First-principles data

1. amorphous InGaZnO4, Ga atom (bonded to 4 O; 2.81 Å from the defect) at an O vacancy holding one H (charge -1; as H on metal; the missing O was bonded to 2 In and 1 Zn; nearest metals In at 2.0 Å, In at 2.1 Å, Zn at 2.4 Å, Ga at 2.8 Å and Ga at 2.9 Å): HSE06 on r²SCAN geometries (remark: such values missed their lab check; a learned potential made the glass; metals trap two of the electrons, and in HSE06 such forms are almost never as stable as charge +1) quadrupole coupling C_Q of ⁷¹Ga -19.4 MHz